Computed values

r²SCAN+rVV10 run on (2×1)-reconstructed Si(100) with one H on every dimer atom after H→F exchange of 3.4 per nm², surface unit cell of 1.18 nm² (remark: this method missed its lab check on level shifts) finished: change in vacuum level on surface modification, aligned to the potential in the slab interior = 0.77 eV
PBEsol run on wurtzite Al0.75Sc0.25N alloyed with Y at 16.7% of the cation sites, fully relaxed, single Al28Sc12Y8N48 SQS (remark: not checked against measurements) finished: unit-cell parameter a = 3.358 Å, c-axis lattice parameter = 5.026 Å
ωB97M-V//r²SCAN+rVV10 run on Si(OEt)4 adsorbed on fluorinated monoclinic HfO2(001), with 7.6 bridging F per nm², undissociated, 0.95 molecules/nm² (remark: not checked against measurements; one of several forms of this termination; the surface is metastable, as it has a lower form; at best metastable, as a reacted form is lower in r2SCAN+rVV10) finished: adsorption energy (negative if bound) = -2.18 eV
harmonic transition-state theory on RPBE//rev-vdW-DF2 run on MoO(OH)_ads → MoO2_ads + H_ads on silicon-terminated Mo5Si3(110) finished: log10 of the rate constant of the forward reaction in s⁻¹ at 200 °C = 1.8, log10 of the rate constant of the forward reaction in s⁻¹ at 300 °C = 3.7, log10 of the rate constant of the forward reaction in s⁻¹ at 400 °C = 5.0, 300 °C reverse rate constant per site at unit coverages, log10(k/s⁻¹) = 0.9
PBEsol run on interstitial H segregant at a Σ9 symmetric tilt grain boundary in BCC Mo (boundary plane (114), tilt axis [1-10]), 1 H per 0.21 nm² of GB, tension ⊥ GB, 0 K, fixed lateral cell, 36-site bicrystal, min. lateral size 4.5 Å, GB–GB distance 14 Å (remark: not checked against measurements; too small to tell from the scatter between runs) finished: change in peak tensile stress relative to the pristine grain boundary = 2.0 %
HSE06 band edges on the r²SCAN+rVV10 line-up run on short-circuited Mo(110)/Pca2_1-Hf0.5Zr0.5O2(001)/Mo(110) heterostructure, 8 cation planes thick, ordered alloy, bcc Mo strained to fit the film, abrupt single-domain model, polarization counted from cubic fluorite, with W in place of all the outermost cations and 1 O added for each outermost cation at its top interface, polarized away from the top interface (remark: this method missed its lab check; the film became distorted at an interface) finished: electron SBH at the interface on the tail side of the polarization vector = 2.66 eV, n-type Schottky barrier with polarisation pointing towards the interface = 1.89 eV, hole barrier Φh at the interface with negative bound polarization charge = 3.13 eV, Schottky barrier for holes ΦBp (P toward the contact) = 3.90 eV
r²SCAN+rVV10 on r²SCAN geometries run on fluorinated α-Al2O3(0001), with 15.3 bridging F per nm², recoil ejection of AlF from the surface, kick along the outward normal to the group AlF as a whole with ligands that it shared with its neighbours, which has 3 Al-O, 2 Al-F and 1 F-Al bonds to the surface and whose Al lies 0.84 Å below the highest atom, 1.37 nm² cell at 0 K (remark: not checked against measurements) finished: ΔE for removal of neutral AlF to infinity (all atoms frozen) = 14.15 eV
r2SCAN run on monoclinic HfO2 in P21/c symmetry with an Zr fraction of 25% on the cation sites, dopants occupying neighbouring cation planes in turn, the planes normal to c of the polar phase, no external stress, supercell composition Hf24Zr8O64 finished: shortest cell edge in the pseudocubic setting = 5.123 Å, intermediate axis length of the pseudocubic unit cell = 5.193 Å, longest edge of the pseudocubic cell = 5.303 Å
r²SCAN on HSE06 geometries run on m-zirconium oxide, oxygen–zirconium divacancy (V_O–V_Zr), charge -3, spin 1/2, on the O site with 3 Zr at a mean 2.09 Å, about C1 symmetry, nucleus: O with 4 Zr at 2.16 to 2.28 Å, 2.25 Å from the atom with the most spin (remark: the sign means little, as η is near 1) finished: e²qQ/h for ¹⁷O = -0.61 MHz
optB88-vdW//rev-vdW-DF2 run on reaction SiCl2I* → SiCl2* + I* on Ru/Si-terminated CsCl-type RuSi(110) (remark: the same calculation in rev-vdW-DF2 missed its lab check; the saddle has no imaginary mode on a rigid slab) finished: activation energy (Ea) relative to the adsorbed reactant state = 0.27 eV
B2GP-PLYP-D3(BJ)//ωB97X-D3(BJ) run on gas-phase dissociative ionization e⁻ + ZnMe(SiMe3) → ZnMe + SiMe3⁺ + 2 e⁻ (remark: not checked against measurements) finished: thermochemical threshold at 0 K = 9.03 eV
r²SCAN-D4//ωB97X-D3(BJ) run on the gas-phase dissociative electron attachment e⁻ + MeCH=NH → HCNH + CH3⁻, parent molecule: ethanimine (remark: not checked against measurements) finished: thermochemical threshold at 0 K = 3.65 eV
r²SCAN+rVV10 run on NO adsorbed on a free-standing hexagonal BN monolayer, undissociated, 0.74 molecules/nm² (remark: not checked against measurements) finished: adsorption energy (negative if bound) = -0.15 eV
r²SCAN+rVV10//rev-vdW-DF2 run on reaction N2* → 2 N* on Ni/Si-terminated NiSi(010) (axes b < a < c) (remark: the same calculation in rev-vdW-DF2 missed its lab check; a much lower path may exist) finished: activation energy (Ea) relative to the adsorbed reactant state = 1.58 eV, apparent activation energy relative to the gas-phase reactant = 1.17 eV
r²SCAN+rVV10 run on bare Cu(111), reaction Ru(EtCp)2 → C14H17Ru* + H* (by C-H scission; Ru(EtCp)2 = bis(ethylcyclopentadienyl)ruthenium) at a full inhibitor layer of methanethiol (bound by MeSH → CH3S* + ½ H2; 6.1 per nm²), less one molecule per cell,, 1.48 nm² cell (remark: an unconfirmed saddle; the inhibitors move aside, over an unknown barrier) finished: Bader atomic charge of the Cu atom taking part in the reaction, at the transition state = 0.17 e, Bader atomic charge of the C atom taking part in the reaction, at the transition state = -0.35 e, Bader atomic charge of the H atom taking part in the reaction, at the transition state = -0.03 e
r²SCAN on HSE06 geometries run on bixbyite indium sesquioxide, indium–oxygen divacancy (V_In–V_O), charge 0, spin 1/2, on the In site with 6 O at a mean 2.19 Å, about C1 symmetry, nucleus: O with 3 In at 2.17 to 2.28 Å, with the most spin (remark: this charge is never the stable one) finished: e²qQ/h for ¹⁷O = -11.5 MHz, net spin within the atom's Voronoi cell = 0.807 electrons
scalar-relativistic r²SCAN run on two-atom system of uncharged O and Mg in free space, b = 0 trajectory on the lowest electronic state found, as a function of relative translational energy (remark: not checked against measurements) finished: distance of closest approach r0 at E = 1 eV = 1.349 Å, distance of closest approach r0 at E = 3 eV = 1.286 Å, distance of closest approach r0 at E = 10 eV = 1.151 Å, distance of closest approach r0 at E = 30 eV = 0.957 Å, distance of closest approach r0 at E = 100 eV = 0.674 Å, distance of closest approach r0 at E = 300 eV = 0.4762 Å
RPBE//rev-vdW-DF2 run on Ti(C2H4)Cl3* → TiCl3* + C2H4* on Al-terminated Al3Ti(110) (remark: this method puts whole depositions too far uphill) finished: reaction energy with each species adsorbed separately = 0.43 eV
HSE06 run on an O vacancy with added S near the interface of amorphous SiO2 on amorphous InGaZnO4 (model 2), 6.6 Å into the amorphous InGaZnO4 from interface 1 (remark: one site in one model; this method missed its lab check) finished: isotropic 17O hyperfine splitting constant of the atom bearing the most spin density, in the +1 charge state = -81.4 MHz
RPBE on PBEsol geometries run on Rh (metallic rhodium) (No. 225), substitutional Au on the Rh site at the 1/2⟨110⟩ 60° dislocation, b = 1/2⟨110⟩, ξ ∥ ⟨110⟩, (111) glide plane, defect repeated periodically every 8.0 Å along the line (remark: the same calculation in r2SCAN missed its lab check in other metals) finished: binding energy to the dislocation (positive = attractive) = 0.43 eV
B2GP-PLYP-D3(BJ)//ωB97X-D3(BJ) run on Ni(CO)3⁻/Ni(CO)3(thf) DEA channel (gas phase, intact THF as the neutral fragment), thf: tetrahydrofuran (remark: not checked against measurements; spin-contaminated) finished: thermochemical threshold at 0 K = -0.10 eV
HSE06 on r²SCAN geometries run on In-Ga-Zn oxide (amorphous, 1:3:2 metal atomic ratio), Ga atom (bonded to 5 O; 2.93 Å from the defect) at an O vacancy holding one H (charge +1; as H on metal; the missing O was bonded to 3 Ga and 1 Zn; nearest metals Ga at 1.8 Å, Ga at 2.2 Å, Ga at 2.3 Å, Zn at 2.3 Å and Ga at 2.9 Å) (remark: such values missed their lab check; a learned potential made the glass) finished: ⁷¹Ga NMR quadrupolar coupling parameter C_Q = -22.5 MHz
HSE06 on r²SCAN geometries run on amorphous InGaZnO4, Ga atom (bonded to 4 O; 3.01 Å from the defect) at an O vacancy (charge +2; the missing O was bonded to 2 Ga and 1 Zn; nearest metals Ga at 2.3 Å, Zn at 2.6 Å, Ga at 3.0 Å, Ga at 3.4 Å and Zn at 3.4 Å) (remark: such values missed their lab check; a learned potential made the glass; the sign means little, as η is near 1) finished: ⁷¹Ga NMR quadrupolar coupling parameter C_Q = 16.5 MHz
r²SCAN with semicore states run on amorphous In-Ga-O with In:Ga = 1:1, O atom (bonded to 1 In and 2 Ga at 1.89 to 2.21 Å), quenched structure 3, no defects (remark: such values missed their lab check; a learned potential made the glass) finished: ¹⁷O quadrupole coupling C_Q (eQV_zz/h) = 2.98 MHz